the gas-phase addition WOF4 + H2 → WH(OH)F4 by transition-state theory with Eckart tunneling on ωB97M-V//ωB97X-D3(BJ) (remark: not checked against measurements; may be far slower at low pressure) -> log10 of the high-pressure-limit rate constant (cm³ molecule⁻¹ s⁻¹) at 100 °C -38.4, log10 of the high-pressure-limit rate constant (cm³ molecule⁻¹ s⁻¹) at 200 °C -33.0, log10 of the high-pressure-limit rate constant (cm³ molecule⁻¹ s⁻¹) at 300 °C -29.3, log10 of the high-pressure-limit rate constant (cm³ molecule⁻¹ s⁻¹) at 400 °C -26.7
gas-phase reaction SiCl3(CH2CH2CH3) + Si(OH)(OSiH3)3 → Si(OSiH3)3(OSiCl2(CH2CH2CH3)) + HCl, second reactant: a molecular model of a lone silanol; surface modeled: silica by transition-state theory with Eckart tunneling on ωB97M-V//ωB97X-D3(BJ) (remark: not checked against measurements; part of the path wasn't followed, so the barrier may be higher) -> log10 of the high-pressure-limit rate constant (cm³ molecule⁻¹ s⁻¹) at 100 °C -25.3, log10 of the high-pressure-limit rate constant (cm³ molecule⁻¹ s⁻¹) at 200 °C -23.8, log10 of the high-pressure-limit rate constant (cm³ molecule⁻¹ s⁻¹) at 300 °C -22.7, log10 of the high-pressure-limit rate constant (cm³ molecule⁻¹ s⁻¹) at 400 °C -22.0
gas-phase silylation Ni(CH2CHCH2)Cp + SiH2Cl2 → Ni(SiHCl2)Cp + CH3CHCH2 by transition-state theory with Eckart tunneling on PBE0-D3(BJ)//ωB97X-D3(BJ) (remark: not checked against measurements; part of the path wasn't followed, so the barrier may be higher) -> log10 of the high-pressure-limit rate constant (cm³ molecule⁻¹ s⁻¹) at 100 °C -21.4, log10 of the high-pressure-limit rate constant (cm³ molecule⁻¹ s⁻¹) at 200 °C -20.0, log10 of the high-pressure-limit rate constant (cm³ molecule⁻¹ s⁻¹) at 300 °C -19.1, log10 of the high-pressure-limit rate constant (cm³ molecule⁻¹ s⁻¹) at 400 °C -18.4
the gas-phase reaction WCl5 + SiF(OH)(OSiH3)2 → W(OSiF(OSiH3)2)Cl4 + HCl, second reactant: a molecular model of a silanol beside a fluoride; surface modeled: silica by transition-state theory with Eckart tunneling on ωB97M-V//ωB97X-D3(BJ) (remark: not checked against measurements; overstated, as the saddle lies below the reactants; strong spin-orbit coupling is left out) -> log10 of the high-pressure-limit rate constant (cm³ molecule⁻¹ s⁻¹) at 100 °C -16.1, log10 of the high-pressure-limit rate constant (cm³ molecule⁻¹ s⁻¹) at 200 °C -16.2, log10 of the high-pressure-limit rate constant (cm³ molecule⁻¹ s⁻¹) at 300 °C -16.3, log10 of the high-pressure-limit rate constant (cm³ molecule⁻¹ s⁻¹) at 400 °C -16.3